First-principles data

bare α-Al2O3(0001), surface Al atom (bonded to 5 O; 1.6 Å below the adsorbate-free surface's top heavy atom) beside reacted NbCl5 (split into Cl4Nb (on Al and O) and Cl (on Al)), coverage 0.73 per nm² by r²SCAN on r²SCAN+rVV10 geometries (remark: other products may be lower) → net Bader charge of the aluminum atom in the ground state 2.50 e, final-state partial charge on Al from Bader analysis, including the charge of the core hole 2.94 e
wurtzite AlN in P63mc, interstitial N next to interstitial N, charge +2, atom: Al with 5 N at 1.79 to 2.32 Å and 2 Al at 2.60 to 2.61 Å, 1.8 Å from the defect by DFT-r2SCAN → net Bader charge on Al in the ground state 2.38 e, Bader charge difference Δq of Al (defective minus pristine crystal) -0.02 e